Calculated properties

Compound & Symmetry & System & Theory & Remark & Result \\
\hline
Al0.25Ga0.75N(0001)–Al2O3 interface structure & - & Al atom (bonded to 3 N at 1.87 to 1.88 Å and 1 S at 2.25 Å; bonded to the added S; 1.7 Å into the Al0.25Ga0.75N from the interface at the N face (000-1) of Al0.25Ga0.75N) at an N dangling bond (backed by three Al) with S in place of the N (charge 0; 0.7 Å into the Al0.25Ga0.75N from the interface at the N face (000-1) of Al0.25Ga0.75N) in a stack & r²SCAN ΔSCF on HSE06 geometries & atoms' shifts narrowly missed their lab check; one small model of the interface; the glass has partly ordered; the frozen core made Al's shifts 12% off in test molecules & Al 2p BE shift vs. the same atom without the defect -0.03 eV \\
amorphous Al2O3 film on amorphous InGaZnO4 & - & Al atom (bonded to 4 O at 1.73 to 1.79 Å; 2.3 Å from the defect's centre; 3.4 Å into the amorphous Al2O3 from the interface) at an O vacancy with added H (charge +3; 3.4 Å into the amorphous Al2O3 from the interface) in a stack & PBEsol ΔSCF on HSE06 geometries & atoms' shifts narrowly missed their lab check; one small model of the interface; includes a wider rearrangement of the stack; atoms move off their sites; the passivant doesn't stay bonded at the defect; the frozen core made Al's shifts 12% off in test molecules & Al 2p BE shift vs. the same atom without the defect 0.68 eV; contribution of initial-state effects to the aluminum 2p XPS shift compared with the same atom without the defect 0.67 eV; Al 2p ΔBE, final-state part (with defect minus without, same atom) 0.01 eV \\
amorphous Al2O3 film on amorphous In3GaZn2O8 & - & Al atom (bonded to 3 O at 1.76 to 1.86 Å and 1 Al at 2.77 Å; 1.5 Å from the defect's centre; 2.0 Å into the amorphous Al2O3 from the interface) at an O vacancy (charge 0; 2.1 Å into the amorphous Al2O3 from the interface) in a stack & PBEsol ΔSCF on HSE06 geometries & atoms' shifts narrowly missed their lab check; one small model of the interface; the frozen core made Al's shifts 12% off in test molecules & E_B − ⟨E_B⟩ for Al 2p (average taken inside the amorphous Al2O3 without the defect) -0.85 eV; initial-state part of ΔE_B(Al 2p) w.r.t. the mean E_B of interior sites in amorphous Al2O3 with the defect absent -0.15 eV; total minus initial-state Al 2p BE shift, both measured from the mean line inside the amorphous Al2O3 with the defect absent -0.70 eV \\
Al2O3 on In0.5Ga0.5As(001) with As termination & - & Al atom (bonded to 2 O at 1.78 to 1.82 Å, 1 F at 1.88 Å and 1 As at 2.45 Å; bonded to the added F; 1.1 Å into the amorphous Al2O3 from the interface) at an O vacancy with added F (charge +1; 0.9 Å into the amorphous Al2O3 from the interface) in a stack & r²SCAN ΔSCF on HSE06 geometries & atoms' shifts narrowly missed their lab check; one small model of the interface; the alloy is an ordered stand-in; the frozen core made Al's shifts 12% off in test molecules & Al 2p BE shift vs. the same atom without the defect 1.03 eV \\
amorphous Al2O3 film on amorphous InGaZn4O7 & - & Al atom (bonded to 4 O at 1.69 to 1.95 Å; 3.2 Å from the defect's centre; 0.3 Å into the amorphous InGaZn4O7 from the interface) at an O vacancy (charge 0; 1.0 Å into the amorphous InGaZn4O7 from the interface) in a stack & r²SCAN ΔSCF on HSE06 geometries & atoms' shifts narrowly missed their lab check; one small model of the interface; includes a wider rearrangement of the stack; atoms move off their sites; the frozen core made Al's shifts 12% off in test molecules; includes this model's interface dipole & E_B − ⟨E_B⟩ for Al 2p (average taken inside the amorphous Al2O3 without the defect) 0.20 eV \\
GaN(0001)–Al2O3 interface structure & - & Al atom (bonded to 5 O at 1.81 to 1.92 Å; 2.3 Å from the defect's centre; 4.4 Å into the amorphous Al2O3 from the interface at the Ga face (0001) of GaN) at interstitial H (charge +1; 5.3 Å into the amorphous Al2O3 from the interface at the N face (000-1) of GaN) in a stack & r²SCAN ΔSCF on HSE06 geometries & atoms' shifts narrowly missed their lab check; one small model of the interface; the glass has partly ordered; includes a wider rearrangement of the stack; the frozen core made Al's shifts 12% off in test molecules & E_B − ⟨E_B⟩ for Al 2p (average taken inside the amorphous Al2O3 without the defect) -0.05 eV \\
Al2O3/Si(001) stack & - & Al atom (bonded to 4 O at 1.71 to 1.86 Å; 4.5 Å from the defect's centre; 3.2 Å into the amorphous Al2O3 from the interface) at a Si dangling bond (backed by two Si and one O) (charge 0; spin moment 1 μB; 0.6 Å into the Si from the interface) in a stack & PBEsol ΔSCF on HSE06 geometries & atoms' shifts narrowly missed their lab check; one small model of the interface; the mean of any spin-split line; the frozen core made Al's shifts 12% off in test molecules & E_B − ⟨E_B⟩ for Al 2p (average taken inside the amorphous Al2O3 without the defect) -0.75 eV \\
amorphous Al2O3 film on amorphous InGa3Zn2O8 & - & Al atom (bonded to 4 O at 1.81 to 1.93 Å and 1 N at 1.84 Å; bonded to the added N; 3.4 Å into the amorphous Al2O3 from the interface) at an O vacancy with added N (charge 0; spin moment 1 μB; 5.2 Å into the amorphous Al2O3 from the interface) in a stack & PBEsol ΔSCF on HSE06 geometries & atoms' shifts narrowly missed their lab check; one small model of the interface; the mean of any spin-split line; includes a wider rearrangement of the stack; the frozen core made Al's shifts 12% off in test molecules & Al 2p BE shift vs. the same atom without the defect -0.88 eV \\
a-HfO2 between two Ti3AlC(001) contacts & - & Al atom (bonded to 1 N at 2.07 Å and 5 Ti at 2.65 to 3.00 Å; bonded to the added N; in the electrode's outer plane) at interstitial N (0.3 Å outside the electrode's outer plane) in a stack & LAK ΔSCF on r²SCAN geometries & atoms' shifts narrowly missed their lab check; one small model of the interface; the stack's own moments are left out; the frozen core made Al's shifts 12% off in test molecules & Al 2p BE shift vs. the same atom without the defect 0.48 eV \\
A-lanthanum oxide & - & Al_La–Zr_La complex, charge -1, atom: Al with 4 O at 1.77 to 1.83 Å, 1 Zr at 3.17 Å and 2 La at 3.23 Å, part of the defect & PBEsol ΔSCF on r²SCAN geometries & such values missed their lab check, which had only other elements & Al 2p XPS chemical shift vs. Al on the La site (q = 0) -0.24 eV \\
zircon (ZrSiO4) & - & Al_Si–F_O complex, charge 0, atom: Al with 3 O at 1.70 Å and 1 F at 1.76 Å, part of the defect & r²SCAN ΔSCF & such values missed their lab check, which had only other elements & Al 2p XPS chemical shift vs. Al on the Si site (q = -1) 1.13 eV; initial-state contribution to the Al 2p core-level shift relative to substitutional Al on the Si site in charge state -1 1.01 eV; final-state contribution to the Al 2p core-level shift relative to Al on the Si site in charge state -1 0.12 eV \\
monoclinic HfO2 & P21/c & Al on Hf's site next to interstitial Cu, charge -2, atom: Al with 5 O at 1.86 to 1.99 Å and 1 Cu at 2.56 Å, part of the defect & PBEsol ΔSCF on r²SCAN geometries & such values missed their lab check, which had only other elements & Al 2p XPS chemical shift vs. Al on the Hf site (q = -1) -0.21 eV \\